InGaNAs in P3m1 / DFT-PBEsol (remark: without LO-TO splitting) / highest zone-center phonon 534 cm⁻¹
orthorhombic InI in Cmcm, free-standing 2D crystal, 1L nanosheet / DFT-r2SCAN / electron affinity 2.48 eV